First-principles data

bare RuAl(110), surface Ru atom (bonded to 6 Al and 4 Ru, and to Zr of the adsorbate; 0.2 Å below the adsorbate-free surface's top heavy atom) beside intact adsorbed ZrCl4, coverage 1.00 per nm² / PBEsol ΔSCF on r2SCAN+rVV10 geometries (remark: its lab check passed, but had no case like this) / core-level Ru 3d5/2 binding-energy shift (relative to the substrate's own line): 0.24 eV